With HSE06 hybrid DFT, we obtain for a neutral interstitial B atom in Nb1 Ru4 Ti3 (P4/mmm, no. 123) (32-atom host supercell) an average DOS within approximately ±0.4 eV of the Fermi level of 0.193 states/eV per atom.

With HSE06 hybrid DFT, we obtain for a neutral N vacancy (next to 6 Zr) in N4 Y1 Zr3 (Pm-3m, no. 221) (32-atom host supercell) an average DOS within approximately ±0.4 eV of the Fermi level of 0.264 states/eV per atom.

With DFT (PBEsol), we obtain for Ge7 La8 Si1 (Cm, no. 8) an average DOS within approximately ±0.4 eV of the Fermi level of 0.804 states/eV per atom and an energy of mixing ΔE_mix (reference states: LaGe and LaSi, both in space group Cmcm) of 2.365 meV per atom.

With vdW-DF-C09, we obtain for Bi1 Ca1 Co1 La2 (P2/m, no. 10) an average DOS within approximately ±0.4 eV of the Fermi level of 0.614 states/eV per atom.

Calculations on a Fe-for-Mn substitution in Al1 Co4 Ge1 Mn2 (R-3m, no. 166) (substitution level 1/8) with r2SCAN meta-GGA yield an average DOS within approximately ±0.4 eV of the Fermi level of 0.483 states/eV per atom, a spin polarization near the Fermi level of 35.22 %, a total spin magnetic moment of the cell of 37.44 μB and a maximum spin magnetic moment on a single atom of 3.111 μB.

With r2SCAN meta-GGA, we obtain for Fe4 Pd1 Pt3 (P4/mmm, no. 123) an average DOS within approximately ±0.4 eV of the Fermi level of 0.587 states/eV per atom, a spin polarization near the Fermi level of -52.03 % and a maximum spin magnetic moment on a single atom of 3.176 μB.

Calculations on CsCl-type VRu with HSE06 hybrid DFT yield an average DOS within approximately ±0.4 eV of the Fermi level of 1.152 states/eV per atom.

With DFT (PBEsol), we obtain for a B-for-N substitution in C4 Hf3 N2 Zr3 (P-3m1, no. 164) (substitution level 1/6) an average DOS within approximately ±0.4 eV of the Fermi level of 0.184 states/eV per atom.

With MS-PBEl, we obtain for Fe2P-type Pd2Ge an average DOS within approximately ±0.4 eV of the Fermi level of 0.234 states/eV per atom.

With WC, we obtain for PuRu3C (Pm-3m) an average DOS within approximately ±0.4 eV of the Fermi level of 1.668 states/eV per atom, a spin polarization near the Fermi level of 73.74 % and a maximum spin magnetic moment on a single atom of 4.253 μB.

With DFT-LDA, we obtain for copper(II) oxide (CuO) (P42/mmc, no. 131) an average DOS within approximately ±0.4 eV of the Fermi level of 0.573 states/eV per atom.

Calculations on MgCe2Cu2 (P4/mbm) with r2SCAN meta-GGA yield an average DOS within approximately ±0.4 eV of the Fermi level of 1.280 states/eV per atom, a spin polarization near the Fermi level of 40.28 % and a maximum spin magnetic moment on a single atom of 0.846 μB.

With DFT (PBEsol), we obtain for Co9 Cu2 Ir15 Ru10 (P31m, no. 157) (dopants close together) an average DOS within approximately ±0.4 eV of the Fermi level of 1.090 states/eV per atom, a spin polarization near the Fermi level of -2.64 %, a total spin magnetic moment of the cell of 14.32 μB, a maximum spin magnetic moment on a single atom of 1.488 μB and an E_int of the pair (< 0 for attraction) of 0.036 eV.

With r2SCAN meta-GGA, we obtain for a neutral Ru-on-Ta antisite in Pd1 Pt1 Ru1 Ta1 (Pmmm, no. 47) (32-atom host supercell) an average DOS within approximately ±0.4 eV of the Fermi level of 0.782 states/eV per atom.

Calculations on a neutral As vacancy (site 2 of 2) in As4 La8 P1 Se3 (R-3m, no. 166) (32-atom host supercell) with HSE06 hybrid DFT yield an average DOS within approximately ±0.4 eV of the Fermi level of 0.336 states/eV per atom.

Calculations on N substituting for S in CrSnS2 (P-1) (1 in 16) with DFT-LDA yield an average DOS within approximately ±0.4 eV of the Fermi level of 0.429 states/eV per atom, a spin polarization near the Fermi level of 3.17 %, a total spin magnetic moment of the cell of 0.300 μB and a maximum spin magnetic moment on a single atom of 2.252 μB.

Calculations on a Pt-for-Ir substitution in Al2 Ir1 V1 (Fm-3m, no. 225) (substitution level 1/8) with DFT-LDA yield an average DOS within approximately ±0.4 eV of the Fermi level of 0.617 states/eV per atom, a spin polarization near the Fermi level of 62.77 %, a total spin magnetic moment of the cell of 20.64 μB and a maximum spin magnetic moment on a single atom of 2.090 μB.

Calculations on a neutral Al-on-Ti antisite in Ag1 Al3 Ti1 (R3m, no. 160) (35-atom host supercell) with DFT (PBEsol) yield an average DOS within approximately ±0.4 eV of the Fermi level of 0.497 states/eV per atom.

With DFT-LDA, we obtain for L12 TiPt3 (Pm-3m, no. 221) an average DOS within approximately ±0.4 eV of the Fermi level of 0.747 states/eV per atom.

Calculations on a neutral Pt vacancy in Mg1 Pt1 Sc1 (Pnma, no. 62) (24-atom host supercell) with rev-vdW-DF2 yield an average DOS within approximately ±0.4 eV of the Fermi level of 0.734 states/eV per atom.

With mBEEF, we obtain for Al4 Ni3 Pt1 (I4/mmm, no. 139) an average DOS within approximately ±0.4 eV of the Fermi level of 0.406 states/eV per atom.

With HSE06 hybrid DFT, we obtain for a Ru-for-Ti substitution in dititanium carbide (Ti2C) (I41/amd, no. 141) (substitution level 1/16) an average DOS within approximately ±0.4 eV of the Fermi level of 0.482 states/eV per atom.

Calculations on Sn2 Ti3 Zr3 (Pm, no. 6) with vdW-DF-cx yield an average DOS within approximately ±0.4 eV of the Fermi level of 1.058 states/eV per atom.

With HSE06 hybrid DFT, we obtain for a neutral Cu-on-P antisite (site 1 of 3) in Ag1 Cu3 P4 Sr2 (P-4m2, no. 115) (30-atom host supercell) an average DOS within approximately ±0.4 eV of the Fermi level of 0.250 states/eV per atom.